Calculated properties

formula  space group  system  method  result
tetragonal Lu4Ti2MgZnN2  I4/mmm  -  HISS  calculated VBM–CBM gap 0.00 eV
ScCuIn  P63/mmc  -  DFT-HSE06  bulk modulus 83 GPa
trigonal Si5C  P3m1  -0.8% biaxial strain in the (0001) plane  DFT-HSE06  average volume per atom 16.4 A^3/atom
trigonal CdTiSeO6  P312  on the lattice of CdTiTeO6  DFT-HSE06  calculated minimum direct band gap 3.333 eV